- the gas-phase oxidative addition Ru(dmbd)(CO)2 + HBr → RuH(dmbd)Br(CO)2, dmbd: 2,3-dimethylbutadiene: ωB97X-D3(BJ) Hirshfeld charge of Ru in the first reactant 0.30 e, length of the reacting Br–H bond in the second reactant 1.42 angstrom, Mayer bond order of the reacting Br-H bond in the second reactant 0.99, bromine partial charge in reactant 2 (Hirshfeld scheme) -0.10 e